{"formula": "Si-doped GaAlAs2 (P-4m2, 1.4×10²¹ cm⁻³, 12.5% of Al sites substituted)", "case": "ordered alloy, periodic array of neutral dopants, at the undoped r2SCAN lattice, no spin-orbit coupling", "xc": "TASK on r²SCAN geometries", "remark": "not checked against measurements", "computed host E_g without dopants [eV]": 1.993}
{"formula": "cleavage of the Si–O bond by HF in water for the Si(OH)F2-OSiH3 cluster model of SiO2", "case": "1 further explicit water, etchant at 1 mol/L, associative path", "xc": "ωB97M-V/SMD//B3LYP-D4", "remark": "this method missed its lab check; a structure keeps a stray imaginary mode", "fourth transition-state free energy with respect to infinitely separated reactants (silicon–oxygen bond cleavage, 25 °C) [kJ mol⁻¹]": 27.6}
{"formula": "gaseous NiF(iPr-amd)", "case": "name: (N,N'-diisopropylacetamidinato)fluoronickel", "xc": "ωB97M-V//ωB97X-D3(BJ)", "remark": "not checked against measurements; the double hybrid and the other functionals disagree", "VEA [eV]": 0.84}
{"formula": "O vacancy with added 2 H near the interface of amorphous Al2O3 on SnO(001)", "case": "1.1 Å into the amorphous Al2O3 from interface 1", "xc": "HSE06+D3(BJ)", "remark": "one site in one model", "total spin magnetisation in charge state +2 [Bohr magnetons]": 0.00}
{"formula": "palladium monosilicide (PdSi)", "sg": "Pnma", "case": "freestanding NW (wire axis ∥ [100], D = 0.64 nm), 12 atoms per repeat, as Pd6Si6, 300 K, current along the wire, by projection on atomic spheres", "xc": "DFT (r2SCAN)", "remark": "gapped, so only thermal carriers conduct and the value is very unsure", "fraction of the ballistic conductance carried by undercoordinated atoms [%]": 95.0}
{"formula": "monoclinic ZrO2", "sg": "P21/c", "case": "Hf on Zr's site next to Y on Zr's site, charge +1, spin 1, about C1 symmetry, nucleus: Hf with 7 O at 2.04 to 2.26 Å, part of the defect, 3.83 Å from the atom with the most spin", "xc": "hybrid DFT (HSE06)", "remark": "the isotropic part lacks core polarization", "isotropic hyperfine coupling constant of ¹⁷⁷Hf [MHz]": 0.01, "¹⁷⁷Hf anisotropic hyperfine parameter b (A∥ = a + 2b) [MHz]": 0.04}
{"formula": "substitutional Zn atom in the top layer of Cu(100)", "xc": "rev-vdW-DF2", "h_Zn above the clean-surface top atomic plane [Å]": 0.13, "Zn displacement from the ideal lattice site [Å]": 0.13, "d_min(Zn–Cu) [Å]": 2.56, "QTAIM charge of Zn [e]": 0.18, "maximum host-atom displacement Δr_max [Å]": 0.02}
{"formula": "HMDS on bare Pd(111)", "case": "coverage 0.95 per nm², intact", "xc": "r²SCAN+rVV10", "shortest bond from adsorbate H to surface Pd [Å]": 2.07, "largest change in C-H bond length on adsorption [Å]": 0.022, "largest change in N-H bond length on adsorption [Å]": 0.011}
{"formula": "α-TeO2", "sg": "P41212", "case": "Be on Te's site", "xc": "DFT (r2SCAN)", "remark": "this charge state isn't settled", "shortest Be–O separation, defect charge +2 [Å]": 1.56, "displacement of Be from the lattice site in charge state +2 [Å]": 1.36, "shortest Be–O separation, defect charge +1 [Å]": 1.58, "displacement of Be from the lattice site in charge state +1 [Å]": 1.10, "shortest Be–O separation, defect charge -2 [Å]": 1.51, "displacement of Be from the lattice site in charge state -2 [Å]": 1.12}
{"formula": "splitting of the silicon–nitrogen bond of SiF2-NH in the SiF2NH(SiH2NH) ring, a molecular model of silicon nitride, on reaction with H3PO4 in water", "case": "3 further explicit waters, etchant at 1 mol/L, associative path", "xc": "r²SCAN-D4/SMD//B3LYP-D4", "remark": "this method missed its lab check; no saddle was found, so a constrained structure stands in for it", "activation free energy from the separated reactants to the first transition state (Si–O bond formation) at 25 °C [kJ mol⁻¹]": 29.1}
{"formula": "hydroxylated m-HfO2(-111) (2.3 terminal OH and 2.3 μ-OH per nm²)", "case": "band of the Mo-O stretch of O bonded to three Hf and Mo (mixed with the symmetric Mo-F stretch of F bonded to Hf and Mo; one mode per cell) at the reacting site after the step O-H* + MoF6 → O-MoF5* + HF, 1.3 nm² cell", "xc": "rev-vdW-DF2", "remark": "not checked against measurements; other bonds also changed, which the equation doesn't show; the product may have lower forms", "absolute IR intensity A per cell (E-field perpendicular to the surface) [km/mol]": 150}
{"formula": "amorphous GeO2 network", "case": "one N2 molecule, at one cell's bottleneck, in a ring of 7 Ge and 7 O atoms, centred 2.38 Å from the nearest atom of the undisturbed glass, closest contact N to O 2.70 Å, at the transition state", "xc": "r²SCAN+rVV10", "remark": "a learned potential made the glass", "net AIM charge on the molecule [e]": -0.02, "molecular bond distance d_mol [Å]": 1.112, "maximum atomic displacement of the glass [Å]": 0.49, "glass-network distortion energy ΔE_dist [eV]": 0.26}
{"formula": "amorphous InZnO_x (In/Zn = 2/1)", "case": "O atom (of a hydroxyl; neighbours Zn at 2.13 Å (which has 5 O), In at 2.17 Å (6 O), In at 2.27 Å (6 O); H at 0.978 Å; 0.98 Å from the defect) at interstitial H (charge +1; as a hydroxyl; nearest metals Zn at 2.4 Å, In at 2.5 Å, Zn at 2.5 Å, In at 2.9 Å and Zn at 3.1 Å)", "xc": "LAK on r²SCAN geometries", "remark": "such values missed their lab check; a learned potential made the glass", "¹⁷O quadrupole coupling C_Q (eQV_zz/h) [MHz]": -5.82, "asymmetry parameter η of the electric field gradient tensor": 0.63}
{"formula": "Al0.67Sc0.33N with dual cation substitution by Mg (4.17%) and Si (4.17%) in the layered-hexagonal (h-BN-type) phase, layers held planar", "case": "stress-free, one quasi-random Al28Sc16Si2Mg2N48 cell", "xc": "r²SCAN+rVV10", "average effective coordination number of Mg": 4.6, "mean bond length at Mg sites [Å]": 2.105, "average effective coordination number of N": 4.5, "mean bond length at N sites [Å]": 2.010}
{"formula": "initially bare Al(110), then modified (added Br: 1.1 per nm²)", "case": "recoil ejection of Br from the surface, kick along the outward normal to the Br atom, which has 1 Br-Al bond to the surface and is outermost, 0.90 nm² cell at 0 K, one trajectory after a recoil of 3.392 eV", "xc": "r²SCAN molecular dynamics", "potential energy change ΔV at 21.43 fs along the trajectory [eV]": 0.67, "potential energy change ΔV at 40.32 fs along the trajectory [eV]": 1.23, "potential energy change ΔV at 67.59 fs along the trajectory [eV]": 1.80, "potential energy change ΔV at 121.31 fs along the trajectory [eV]": 2.32, "potential energy change ΔV at 156.3 fs along the trajectory [eV]": 2.34, "potential energy change ΔV at 210.84 fs along the trajectory [eV]": 2.74}
{"formula": "rearranged form of bare C54-TiSi2(001), after adsorbing 3.8 S per nm²", "case": "removal of one surface atom as SiS(g), 1.57 nm² cell", "xc": "RPBE//r²SCAN+rVV10", "remark": "not checked against measurements; a rebuilt layer, which a real surface needn't reach; an upper bound", "energy cost of removal at the easiest site found, with any ligands abstracted from the surface [eV]": 3.39}
{"formula": "wz-Zn0.67Mg0.33O with a cation-site Be concentration of 4.17%", "case": "stress-free, one quasi-random Zn30Mg16Be2O48 cell", "xc": "r²SCAN+rVV10", "remark": "not checked against measurements", "a-axis lattice constant [Å]": 3.215, "c-axis length [Å]": 5.122}
{"formula": "antimonselite (diantimony triselenide)", "case": "Hf_Sb, on the 4c site with 5 Se neighbours at a mean 2.84 Å", "xc": "r²SCAN+rVV10", "shortest Hf–Se separation, defect charge +1 [Å]": 2.67, "displacement of Hf from the lattice site in charge state +1 [Å]": 0.26, "shortest Hf–Se separation, defect charge -1 [Å]": 2.74, "displacement of Hf from the lattice site in charge state -1 [Å]": 0.40}
{"formula": "one Se atom on free-standing monolayer h-BN with a single B vacancy whose 3 rim atoms are replaced by O", "case": "at the transition state for passing through", "xc": "r²SCAN+rVV10", "remark": "bonds of the sheet break open", "distance from the midplane of the sheet [Å]": 0.70, "partial charge on Se (Bader) [e]": 0.01, "Se magnetic moment integrated in the PAW sphere [Bohr magnetons]": 0.00, "d_min(guest Se–sheet O) [Å]": 1.87, "d_min(guest Se–sheet B) [Å]": 1.91, "max. atomic displacement (sheet) [Å]": 1.48}
{"formula": "BaTiO3", "sg": "P4mm", "case": "cleavage on the (001) plane, tetragonal perovskite structure, cut between atomic planes 1.97 Å apart, with O outermost on one side and Ba on the other", "xc": "DFT (r2SCAN)", "remark": "in r2SCAN the structure is unstable, or nearly so, even before it's strained", "bonds cut per unit area of the cleavage plane [per nm²]": 25.4}
{"formula": "elemental rhodium (Rh)", "sg": "Fm-3m", "case": "in tension along [221], other stresses relaxed", "xc": "DFT (r2SCAN)", "remark": "past the first instability in r2SCAN", "d_min(Rh–Rh) at peak stress (neighbor pairs of the unstrained lattice) [Å]": 2.66, "largest separation of initially neighboring rhodium atoms at the highest stress reached [Å]": 2.96}
{"formula": "3C-SiC", "sg": "F-43m", "case": "Mg on Si's site, net spin 3 μB at charge +1 and 2 μB at charge 0", "xc": "DFT (r2SCAN)", "remark": "this method missed its lab check", "(+/0) thermodynamic transition level above the valence band edge [eV]": 0.19, "(+/0) thermodynamic transition level below the conduction band edge [eV]": 1.53}
{"formula": "OH-terminated α-cristobalite SiO2(101) with 4.9 OH nm⁻² as single silanols", "case": "reaction O-Si(SiCl3)Cl2* + OH → O-Si(SiCl3)Cl(OH)* + Cl (ligand's substitution by a radical; following O-H* + Si2Cl6 → O-Si(SiCl3)Cl2* + HCl; the grafted Si is bonded to one O of the surface; SiCl3 = trichlorosilyl), 1.63 nm² cell", "xc": "RPBE//r²SCAN+rVV10", "remark": "not checked against measurements; a barrierless path may exist", "activation energy from the adsorbed state [eV]": 0.04, "E_TS relative to the separated reactants [eV]": 0.06, "reverse activation energy relative to the adsorbed products [eV]": 0.72, "overall energy barrier including desorption (largest rise from any state to a subsequent one) [eV]": 0.06}
{"formula": "α-aluminum(III) oxide", "sg": "R-3c", "case": "Ni_i, net spin 1 μB at charge +3 and 2 μB at charge +2", "xc": "HISS", "ΔQ (+3/+2) [amu^½ Å]": 1.45, "ΔR_max between charge states +3 and +2 [Å]": 0.13}